compound; space group; case; theory; remark; result
SnZrCl6; R-3; +0.8% uniaxial strain along [0001]; HSE06 hybrid DFT; -; computed bandgap energy 3.24 eV
Mg₂Cd₂SSe₃; No. 156; -; DFT-LDA; -; electron effective mass 0.14 m_e
Al₂CuPt₂Ru; No. 115; -; r2SCAN meta-GGA; -; ρλ along the c-axis 37.32 10⁻¹⁶ Ω m²
Ga₂AgLiSe₃Te; No. 1; -; DFT (PBEsol); -; enthalpy of formation -0.58 eV atom⁻¹
K₂AsBr₅; No. 5; -; DFT-LDA; -; computed bandgap energy 2.09 eV
CaGa3Al; I4mm; -; SevenNet-0 (machine-learned potential); without LO-TO splitting; maximum zone-center phonon frequency (no LO-TO splitting) 295 cm⁻¹
ZnNiSi; No. 131; -; DFT (PBEsol); -; "elastic stiffness coefficient c33 248.8 GPa; elastic stiffness coefficient c44 46.90 GPa; Drude ħω_p (rms average over x, y and z) 6.598 eV; free-carrier plasma energy in the ab plane 6.914 eV; Drude plasma frequency for light polarized along c 5.917 eV; bulk resistivity × MFP, directional mean 8.106 10⁻¹⁶ Ω m²"
Cu₃AsSeS₃; No. 160; -; DFT-LDA; -; "average DOS within approximately ±0.4 eV of the Fermi level 0.404 states/eV per atom; highest Γ-point phonon frequency of the simulation cell 338.5 cm⁻¹; enthalpy of mixing ΔH_mix from the P4̄3m end members Cu₃AsS₄ and Cu₃AsSe₄ 5.010 meV/atom"
La2SbSe; R-3m; -; DFT (PBEsol); -; bulk resistivity at room temperature 26.9 μΩ-cm
Zn₂TaMg; No. 225; -; BEEF-vdW; -; enthalpy of formation 0.23 eV atom⁻¹
CdPb₂S₂Se; No. 139; -; PET-MAD-S 1.6 (machine-learned potential); -; enthalpy of formation -0.68 eV atom⁻¹
HfTaNbC2; Imm2; +2% biaxial strain in the (001) plane; r2SCAN meta-GGA; -; cell volume per atom 14.2 Å3/atom
AlB2-type TaB2; P6/mmm; -; PET-MAD-S 1.6 (machine-learned potential); without LO-TO splitting; maximum zone-center phonon frequency (no LO-TO splitting) 831 cm⁻¹
Ge₅SSe₃Te; No. 160; -; DFT (PBEsol); -; electron effective mass 0.13 m_e
NbFe2In; Fm-3m; +2% biaxial strain in the (110) plane, other dimensions held; MACE-MPA-0 (machine-learned potential); -; "E_strain 12.58 meV/atom; mean in-plane normal stress in the tension-positive convention 6.349 GPa"
Zn₅HgS₄Te₂; No. 146; -; HSE06 hybrid DFT; without LO-TO splitting; maximum zone-center phonon frequency (no LO-TO splitting) 308 cm⁻¹